LDA run on SnRuCa(100) [P4/nmm, No. 129], 6.8 Å film finished: work function = 3.81 eV
PET-MAD-S 1.6 (machine-learned potential) run on LiNa4I5(001) [Immm, No. 71], 11.2 Å film finished: surface energy = 0.25 J/m²
r2SCAN run on ZnCu2I4 [I-42m, No. 121], neutral Cu interstitial (Cu_{i}), 35-atom cell finished: largest shift of a host atom = 1.131 Å
HISS run on calcium fluoride(311) [Fm-3m, No. 225], 6.5 Å film finished: calculated band gap = 9.11 eV; vs measured: bulk CaF2 (Fm-3m): band gap = 12.0 eV (approximate value)
optB88-vdW run on MoWNbSe6 [Cm, No. 8], 2D slab, 2 layers finished: work function = 5.57 eV
HSE06 run on Ni6SiS2 [I4mm, No. 107] finished: density of states within about 0.4 eV of the Fermi level = 0.381 states/eV per atom
r2SCAN run on Mo2V3Nb2 [R-3m, No. 166] finished: lattice constant a = 4.439 Å, lattice constant c = 18.83 Å, density = 8.225 g/cm³, mean distance to the nearest neighbour = 2.636 Å, shortest distance between two atoms = 2.586 Å
RS-DDH run on zinc tantalate [P42/mnm, No. 136] finished: calculated widest gap near the Fermi level = 4.755 eV, calculated gap between filled and empty levels = 4.755 eV; vs measured: ZnTa2O6 (Pbcn): band gap = 4.36 eV
OFR2 run on Ga3Cu3TiHf2 [Amm2, No. 38] finished: calculated band gap = 0.00 eV
PBEsol run on Au2In3, (0001) film, about 13 Å thick, with Pd for the outermost In finished: work function = 4.72 eV
HISS run on AlNi2P(010) [P21/c, No. 14], 8.2 Å film finished: density of states within about 0.2 eV of the Fermi level = 0.250 states/eV per atom
PBEsol0 run on TlBaAs [P3m1, No. 156], Cd incorporated on the Tl sublattice (Cd_{Tl}), 1 in 9 finished: net spin moment of the cell = 1 μB, largest spin moment on one atom = 0.121 μB
HSEsol run on FeSrB(100) [P4/nmm, No. 129], 5.5 Å film finished: magnetic moment = 0.61 μB per atom
HSE06 run on Nb2TaHfC4(11-20) [R3m, No. 160], 4.8 Å film (remark: doubtful: it includes the strain energy of another functional's geometry) finished: surface energy = 3.72 J/m²
r²SCAN-L run on Ni4Co(100) [C2/m, No. 12], 10.6 Å film finished: work function = 4.77 eV
HSE06 run on In3Pd12Hf [P4/mmm, No. 123], Ag incorporated on the Pd sublattice (Ag_{Pd}) (site 2 of 5), 1 in 24 finished: density of states within about 0.4 eV of the Fermi level = 0.311 states/eV per atom